Computed values

formula & space group & system & functional & remark & result \\
\hline
Ti2Ru5Al3 & P-1 & Fe substituting for Al (site 1 of 2), 1 in 9 & r2SCAN & - & substitution energy 1.59 eV \\
PtNi$_8$ & I4/mmm & (100) slab, film thickness 3.7 Å & HSE06 & - & theoretical band gap 0.00 eV \\
AlNbO4 & P2/c & - & HSE03 & - & mean electron effective mass 1.29 m_e \\
orthorhombic RuB$_2$ & - & Mg$_{Ru}$, 1 of 8 replaced & BLYP & - & density of states within about 0.4 eV of the Fermi level 0.265 states/eV per atom \\
MgTiZn2 & Fm-3m & (110) surface, 6.7 Å film & HSE06 & - & density of states within about 0.2 eV of the Fermi level 0.425 states/eV per atom \\
Pd$_4$Au & Immm & (001) slab, film thickness 13.9 Å & EAM (force field) & - & surface energy 1.75 J/m2 \\
Ni$_2$VPO$_7$ & Cm & Pd$_{Ni}$, 1 of 6 replaced & PBEsol & - & largest spin moment on one atom 1.548 μB \\
ScTeS & Cmcm & neutral Sc vacancy, 36-atom cell, from the pure elements & PBEsol & doubtful & formation energy 4.05 eV \\